When the reaction Si-O + H2O → Si-OH + H-O of one molecule with one Si-O bond in amorphous MgSiO₃ network (at one 1.55 Å bond picked for a low transition state, with the attacked Si bonded to 4 O, and the leaving O to 1 Si and 1 Mg at an angle of 151° to the bond, in the product) is calculated with r2SCAN+rVV10 (remark: a learned potential made the glass; other bonds change too; the attacked bond doesn't fully break), the Si(attacked)–O(leaving) distance is 1.70 Å, the Si–O_mol distance at the attacked Si is 1.78 Å, the O–H distance (O from the molecule, H the transferred atom) is 2.63 Å and the distance of the transferred hydrogen atom from the leaving oxygen atom is 0.98 Å.
When the initial uptake of SiH3(NSi2H6) after the inhibitor (dimethylamino)trimethylsilane (100 Pa; a layer with a one-molecule gap in each cell wherever it stays) on W(110) (bare) against a-Si₃N₄ terminated by NH₂ at 4.3 per nm² and NH at 4.3 per nm² (precursor at 10 Pa) is calculated with transition-state theory on rev-vdW-DF2//r2SCAN+rVV10 (no better than guessing on published processes) (remark: this method missed its lab check on sticking probabilities; first steps on ideal surfaces, not a film's selectivity; one patch of a glass that a learned potential made; the slab has a lower form; this approach missed its lab check on selectivity; uptake on Si3N4 may be too low; uptake on W(110) may be too high), the log10 of the uptake selectivity for W(110) over Si₃N₄ (ratio of rates) at 150 °C is 9.9, the log10 of the uptake selectivity for W(110) over Si₃N₄ (ratio of rates) at 250 °C is 9.0 and the log10 of the uptake selectivity for W(110) over Si₃N₄ (ratio of rates) at 350 °C is 8.4.
We ran DFT-r2SCAN on N on O's site in amorphous In-Ga-Zn oxide (In:Ga:Zn = 1:1:4) (at an O site originally bonded to Zn at 1.87 Å, Zn at 1.92 Å, Zn at 1.93 Å, In at 2.24 Å) (remark: a learned potential made the glass; not checked against measurements, and a related check on crystals missed; one site in one model; in a larger cell the conduction band may take its electrons) and found that its (-1/+1) CTL above the VBM is 0.70 eV.
We ran DFT-r2SCAN on an ordered alloy with Cd substituting for 1 of 8 Ga atoms in gallium arsenide (space group F4̄3m) (neutral Ga7CdAs8 cell of symmetry F-43m, in tension along [111], other stresses relaxed) (remark: not checked against measurements; earlier instabilities weren't tested) and found that its ideal tensile strength (first maximum of the true stress) is 11.7 GPa, its nominal tensile strain at the stress maximum is 15 % and its relative change in theoretical tensile strength σth vs. the pure host is -10.9 %.